DFT results

According to r²SCAN-D4/SMD//B3LYP-D4 with no outer waters, the aqueous conversion of [Ba(NO3)(H2O)8]⁺ (distorted capped square antiprismatic, singlet, ligand bound by 1 O) to [Ba(NO3)(H2O)7]⁺ (capped square antiprismatic, singlet, ligand bound by 2 O) (balanced by liquid water; ligand, in any protonation state: nitrate) (remark: not checked against measurements) has a standard Gibbs energy change at 25 °C of -17.1 kJ/mol.

At the HSE06 on r²SCAN geometries level, a Ga atom (bonded to 4 O at 1.80 to 1.95 Å) in amorphous multicomponent oxide with In, Ga and Zn cations in a mole ratio of 2:3:1 (non-defective cell, melt-quench realization 1) (remark: such values missed their lab check; a learned potential made the glass) shows a quadrupole coupling C_Q of ⁷¹Ga of 21.1 MHz.

According to scalar-relativistic r²SCAN, an isolated pair of neutral Na and Te atoms (lowest electronic state found) has an energy of the next electron configuration found above the lowest (0.25 Å apart) of 0.22 eV, an energy of the next electron configuration found above the lowest (0.3 Å apart) of 0.06 eV, an energy of the next electron configuration found above the lowest (0.45 Å apart) of 0.31 eV, an energy of the next electron configuration found above the lowest (0.5 Å apart) of 0.12 eV, an energy of the next electron configuration found above the lowest (1.8 Å apart) of 0.71 eV and an energy of the next electron configuration found above the lowest (2 Å apart) of 0.18 eV.

According to rev-vdW-DF2//r²SCAN+rVV10, the reaction O-H* + MoO2Cl2 → O-MoO2Cl* + HCl (first ligand exchange) on Ge(100)-(2×1) with one OH and one H per dimer, all OH on the same side of the dimer row (1.28 nm² surface cell) (remark: r2SCAN+rVV10 missed its lab check on barriers) has an activation barrier (from the adsorbed state) of 0.67 eV, a transition-state energy (relative to the separated reactants) of -0.37 eV, a reverse barrier (from the adsorbed products) of 0.18 eV and an overall barrier (largest rise from any state to a later one, desorption included) of 0.71 eV.

At the ωB97M(2) with measured sublimation enthalpies level, the reaction MoOCl4(g) + 2 SiH4(g) → Mo(s) + 2 SiCl2(g) + 4 H2(g) + 1/2 O2(g) (remark: the same calculation in ωB97M-V missed its lab check) shows a reaction enthalpy at 298 K of 1.99 eV.

According to ωB97X-D3(BJ), the gas-phase oxidative addition Ru(CO)4 + CH3OH → RuH(CH3O)(CO)4 has a reaction entropy at 298 K and 1 bar of -167.7 J/(mol K) and a zero-point contribution to the reaction enthalpy of -1.6 kJ/mol.

At the PBE0-D3(BJ) level, gaseous MoH2Cp2 shows a shortest Mo-C distance (centre to ligand) of 2.227 Å, a longest Mo-C distance (centre to ligand) of 2.317 Å, a Mo-H distance (centre to ligand) of 1.674 Å, an intrinsic atomic orbital charge on the central Mo of 0.64 e and a Bader charge on the central Mo of 1.28 e.

At the RPBE level, a regular Hf-O bond near the interface of orthorhombic Hf0.5Zr0.5O2(100) on amorphous SiO2 (0.2 Å into the orthorhombic Hf0.5Zr0.5O2 from interface 1, total charge 0, reaction: Hf-O + H2 → Hf-H + H-O) (remark: one path at one site in one model; not checked against measurements) shows a forward barrier of 2.58 eV, a reverse barrier of 2.19 eV and a reaction energy (final less initial state) of 0.38 eV.

According to r²SCAN ΔSCF, an In atom (neighbours O at 2.13, 2.16, 2.20, 2.26 and 2.57 Å; H at 1.79 Å; nearest metal Ga at 3.01 Å; 1.79 Å from the defect) at interstitial H (charge -1; as H on metal; nearest metals In at 1.8 Å, Ga at 1.8 Å, In at 3.1 Å, Ga at 3.1 Å and In at 3.4 Å) in amorphous multicomponent oxide with In, Ga and Zn cations in a mole ratio of 3:1:1 (remark: not checked against measurements; a learned potential made the glass; usually not the lowest form at this charge; without the cell's charged background, about 0.2 eV higher per unit of positive charge) has a core-level In 3d binding-energy shift (relative to its element's mean in the defect-free film) of -0.27 eV.

According to B2GP-PLYP-D3(BJ)//ωB97X-D3(BJ), gaseous WHCl3 (name: trichlorohydridotungsten) (remark: not checked against measurements) has a vertical ionization energy of 8.30 eV, an adiabatic ionization energy of 8.11 eV, a vertical electron affinity of 1.30 eV, an adiabatic electron affinity of 1.78 eV and an anion vertical detachment energy of 2.46 eV.

According to ωB97X-D3(BJ), gaseous SnMe(OH) (name: hydroxo(methyl)tin) has a zero-point energy of 1.315 eV and a highest harmonic wavenumber of 3895 cm-1.

According to r²SCAN+rVV10, Al₀.₇₅Sc₀.₂₅N (wurtzite), Y content 16.7% of cation sites (film orientation (0001), -1% biaxial strain, single quasi-random Al₂₈Sc₁₂Y₈N₄₈ supercell, mono-domain) has a clamped-ion piezoelectric constant e33 of -0.57 C/m², an internal-strain part of the piezoelectric constant e33 of 2.84 C/m² and a clamped-ion elastic constant C33 of 348 GPa.

At the r²SCAN with HSE06 band edges + a polaron self-interaction correction level, Cd replacing Si in beta-N₄Si₃ (remark: the host's gap may be too narrow) shows a transition level above valence band (-1/-2) of 1.86 eV and a transition level below conduction band (-1/-2) of 3.91 eV.

At the HSE06//r²SCAN+rVV10 level, the removal of one surface atom as H2O(g) on initially bare amorphous InGaZnO4, after adsorbing 6.9 H per nm² (1.16 nm² cell) (remark: not checked against measurements; a rebuilt layer, which a real surface needn't reach; an upper bound; one patch of a glass that a learned potential made) shows a removal energy (at the easiest site found, with any ligands taken from the surface) of 0.77 eV.

According to LAK on r²SCAN geometries, an In atom (neighbours O at 2.03, 2.08, 2.13, 2.18 and 2.30 Å; nearest metal Ga at 2.95 Å; 4.71 Å from the defect) at an O vacancy (charge +1; the missing O was bonded to 1 In, 1 Ga and 1 Zn; nearest metals Ga at 1.7 Å, In at 2.0 Å, Zn at 2.3 Å, In at 3.2 Å and Zn at 3.4 Å) in amorphous multicomponent oxide with In, Ga and Zn cations in a mole ratio of 4:2:3 (remark: a learned potential made the glass; this form is never the stable one in HSE06) has a net s spin on the atom (in its PAW sphere) of 0.001 electrons, a net p spin on the atom (in its PAW sphere) of 0.002 electrons and a net d spin on the atom (in its PAW sphere) of 0.001 electrons.

According to r²SCAN + Boltzmann transport with a constant mean free path, CoNb₄Si (space group P4/mcc, tetragonal) (r2SCAN-relaxed structure) (remark: this method missed its lab check; the bands' parts of the mean Hall coefficient nearly cancel, so unequal scattering could change even its sign) has an apparent carrier density from the size of the mean Hall coefficient at 295 K of 3.67 ×10²² cm⁻³ and a Hall mobility at 295 K per nm of mean free path of 1.05 cm²/(V s).

At the r²SCAN level, an O atom (bonded to 3 In; 3.89 Å from the defect) at interstitial H (charge -1; as H on metal; nearest metals In at 1.8 Å, In at 2.0 Å, In at 3.1 Å, In at 3.4 Å and In at 3.4 Å) in amorphous In2O3 (remark: such values missed their lab check; a learned potential made the glass; usually not the lowest form at this charge; includes a lasting rearrangement of the glass) shows a quadrupole coupling C_Q of ¹⁷O of 4.56 MHz and a field-gradient asymmetry η of 0.32.

According to transition-state theory on rev-vdW-DF2//r²SCAN+rVV10, the reaction [C4H9O3P]H* + MoCl5 → [C4H9O3P]MoCl4* + HCl at a full inhibitor layer of butylphosphonic acid (bound by BuPO3H2 → PC4H10O3* + H*; 3.8 per nm²) on bare C54-TiSi2(001) (1.57 nm² cell, gas at 10 Pa) (remark: not checked against measurements; each molecule is taken to wait as the bound ion; from a constrained structure, not a true saddle; the constraint may raise the top; the products lie above the transition state; the slab has a lower form; with estimated vibrations) has a log10 of the reaction probability per collision (400 °C) of -5.3.

According to transition-state theory on r²SCAN+rVV10, the reaction [C5H6O2]H* + Hf(MeCp)2Me(OMe) → [C5H6O2]Hf(MeCp)2(OMe)* + CH4 (Hf(MeCp)2Me(OMe) = methoxo(methyl)bis(methylcyclopentadienyl)hafnium) at a full inhibitor layer of acetylacetone (enol) (bound by Hacac → C5H7O2* + ½ H2; 2.5 per nm²), less one molecule per cell, on Ru(0001) (clean surface) (supercell area 1.57 nm², p_gas = 10 Pa) (remark: not checked against measurements; with estimated vibrations) has a log10 of the prefactor of the reaction from the adsorbed state in s⁻¹ (250 °C) of 10.5 and a log10 of the rate constant of the reaction from the adsorbed state in s⁻¹ (250 °C) of -2.6.

At the r²SCAN+rVV10//rev-vdW-DF2 level, (CH₃)₃CNH₂ adsorbed on the Co(0001) surface (remark: the same calculation in rev-vdW-DF2 missed its lab check) shows an adsorption energy (negative if bound) of -1.28 eV and a formation energy (against CH4(g), NH3(g) and H2(g)) of 1.65 eV.

According to rev-vdW-DF2, the reaction Al(N(CH3)2)2(Cp)* → Al(N(CH3)2)(Cp)* + N(CH3)2* on Al-terminated RuAl(100) (remark: this method missed its lab check) has an activation barrier from the adsorbed reactant of 0.85 eV and an energy of the transition state relative to the gas-phase reactant of -2.31 eV.

At the BEEF-vdW + harmonic transition-state theory on rescaled rev-vdW-DF2 geometries and vibrations level, penetration of atomic carbon into the silicon-terminated (111) surface of NiSi₂ (C at 2.0 at./nm², from its strongest binding site on the surface to its strongest within 2.58 Å below it) (remark: not checked against measurements) shows a log10 of the rate constant in s⁻¹ (200 °C) of 3.9, a log10 of the rate constant in s⁻¹ (300 °C) of 5.5 and a log10 of the rate constant in s⁻¹ (400 °C) of 6.7.

At the r²SCAN+rVV10 level, one W atom on unsupported monolayer h-BN with one missing B atom (remark: not checked against measurements; assumes that the spin changes freely; leaving the opening costs more) shows a barrier to pass through the sheet from where it lands of 1.48 eV.

According to r²SCAN, an O atom (bonded to 2 Ga and 1 Zn; 3.67 Å from the defect) at an O vacancy (charge 0; the missing O was bonded to 1 In, 1 Ga and 1 Zn; nearest metals Ga at 1.6 Å, Zn at 1.6 Å, In at 2.0 Å, In at 3.5 Å and Ga at 3.6 Å) in amorphous multicomponent oxide with In, Ga and Zn cations in a mole ratio of 2:1:2 (remark: such values missed their lab check; a learned potential made the glass) has a quadrupole coupling C_Q of ¹⁷O of 4.40 MHz and a field-gradient asymmetry η of 0.22.

According to ωB97M-V/C-PCM//B3LYP-D4, the breaking of the Si-O bond in a cluster model of SiO₂, Si(OSiH₃)F₂-OSiH₃, on reaction with H₃PO₄ in the aqueous phase (explicit solvation by 3 further H2O, 1 mol dm⁻³ etchant, by an associative mechanism) (remark: this method missed its lab check; the change with temperature is unreliable) has a log10 of the Eyring rate per bond in s⁻¹ (80 °C, 1 mol/L of etchant) of 2.0 and a log10 of the Eyring rate per bond in s⁻¹ (160 °C, 1 mol/L of etchant) of 2.0.

According to PBEsol on r²SCAN geometries, Sb on Ni's site in amorphous Zr61Ni39 (mean over sites) (remark: the same calculation in r2SCAN missed its lab check; a learned potential made the glass; some hops differ from the host atom's; some hops end in hardly any well; only 2 sites gave a value; sites were chosen for an easy hop of the host's atom) has an activation energy of the vacancy hop relative to Ni's own (barrier difference less binding) of -0.21 eV.

At the HSE level, N in an interstitial position in ferroelectric orthorhombic HfO₂ (remark: a lower state may be missing; a further charge may be stable; this method missed its lab check) shows a highest stable charge of 3 e and a lowest stable charge of -3 e.

According to r²SCAN+rVV10//rev-vdW-DF2, conversion of the ring species cyclo[C(CO)CHCHCHCH]* to cyclo[C(C)CHCHCHCH]* with release of O* onto Rh(211) (remark: not checked against measurements; the slab's lower magnetic state isn't used) has a reaction energy (each species adsorbed separately) of -0.17 eV.

According to ωB97X-D3(BJ), gaseous Ir(Me-amd)⁺ (doublet, cation of: (N,N'-dimethylacetamidinato)iridium) has a shortest Ir-N distance (center to ligand) of 1.911 Å, a longest Ir-N distance (center to ligand) of 1.930 Å and a N-Ir-N angle of 66 degrees.

At the ωB97M-V//ωB97X-D3(BJ) level, the gas-phase dissociation Zr(NMe2)(OH)⁻ → Zr(OH)⁻ + NMe2 (remark: not checked against measurements) shows a dissociation energy at 0 K of 3.70 eV.

At the GGA-PBEsol level, N replacing O in rutile GeO₂ (space group P4₂/mnm, tetragonal) (charge state q = 0, spin S = 1/2) shows a distance from N to Ge (the 2 nearest Ge) of 1.92 Å, a stretching force constant between N and Ge (the 2 nearest Ge) of 11.0 eV/Å², a distance from N to Ge (the 3rd nearest Ge) of 1.93 Å, a stretching force constant between N and Ge (the 3rd nearest Ge) of 10.2 eV/Å², a distance from N to O (the nearest O) of 2.49 Å and a stretching force constant between N and O (the nearest O) of 6.2 eV/Å².

According to ωB97M-V//ωB97X-D3(BJ), the gas-phase dissociation MoOCl2 → MoCl2 + O (remark: not checked against measurements) has a bond dissociation energy at 0 K of 6.52 eV.